At the DFT (LDA) level, a (0 1 0) slab of In₃AlGaN₂As₃ (Cm) (5.8 Å film) shows an ionization potential of 5.1 eV.